Q: What does hybrid DFT (HSE06) give for a neutral Br vacancy defect (v_Br) in KNaHg2Br6 (R-3) (40-atom simulation cell, with respect to the elemental phases) (remark: doubtful: it includes the strain energy of another functional's geometry)?
A: The formation energy E_f is 1.71 eV.

Task: estimate the hybrid DFT (HSE06) result for Mg2SnSiN4 (P2221).
Answer: formation enthalpy -0.74 eV atom⁻¹

Task: estimate the SevenNet-0 (machine-learned potential) result for SnSi2Ge3 (C2/m).
Answer: incompressibility 52 GPa

Task: estimate the DFT (PBEsol) result for a N dopant on a C site (N_C) (site 3 of 5) in WTi2Si2C5 (R3m) (1 of 20 replaced).
Answer: energy of substitution -2.75 eV

Task: estimate the PBEsol+D3 result for a Ba dopant on a La site (Ba_La) in SrLa2O4 (Cmcm) (12.5% Ba-doped).
Answer: total magnetic moment per cell 0.997 Bohr magnetons

Task: estimate the r²SCAN+rVV10 result for an In dopant on a Pd site (In_Pd) in PdNiGe (P4/nmm) (12.5% In-doped).
Answer: mean density of states in a window of roughly ±0.4 eV centred on EF 0.381 states/eV per atom

Task: estimate the SCAN0 result for NiAsO4 (I41md).
Answer: maximum local spin moment 1.268 Bohr magnetons

Q: What does PBEsol+DMFT give for the Tl2MnSnCl6 (11-20) surface (R-3) (film thickness 3.7 Å) (remark: not the ground state)?
A: The largest screened d-shell local moment in the paramagnetic phase is 4.849 Bohr magnetons and the largest instantaneous d-shell magnetic moment is 4.865 Bohr magnetons.

Task: estimate the v2-sregTM result for the MgAuSb (110) surface (F-43m) (film thickness 13.7 Å).
Answer: work function φ 4.03 eV

Q: What does r²SCAN-L give for a neutral Pd vacancy defect (v_Pd) in YPd3Se4 (Pm-3n) (32-atom simulation cell, with respect to the elemental phases) (remark: doubtful: it includes the strain energy of another functional's geometry)?
A: The formation energy E_f is 0.23 eV.

Task: estimate the HSE06+D3(BJ) result for MnS2O6F2 (P-3).
Answer: conduction-band effective mass 0.58 m0

Q: What does r²SCAN+SOC give for fluorite-type NpH2 (remark: not the ground state)?
A: The mean density of states in a window of roughly ±0.4 eV centred on EF is 0.789 states/eV per atom, the maximum local spin moment is 3.251 Bohr magnetons and the highest atom-resolved orbital moment mL in absolute value is 1.464 Bohr magnetons.